Q: What does SevenNet-0+D3(BJ) (machine-learned potential) give for TiSnS4 (space group P-3m1)?
A: The mean atomic volume is 20.2 Å³/atom.

Q: What does GGA-PBE give for trigonal AlGa$_{2}$As$_{3}$ (space group P3m1)?
A: The mean atomic volume is 23.8 Å³/atom.